DFT (PBE) predicts that Zn3InGaO6 (space group R3m) (-1.5% uniaxial strain along [0001]) has a strain averaged over the two transverse directions of 0.477 %.
DFT (PBEsol) predicts that SnSi2Ge3 (space group P3m1, trigonal) (-1% uniaxial strain along [0001]) has a strain averaged over the two transverse directions of 0.194 %.
DFT (PBEsol) predicts that YCr6Ge6 (space group P6/mmm) (+0.5% uniaxial strain along [0001]) has a strain averaged over the two transverse directions of -0.105 %.
DFT (PBEsol) gives GaAlN2 (space group P3m1, trigonal) (+1.5% uniaxial strain along [1-100]) a strain averaged over the two transverse directions of -0.362 %.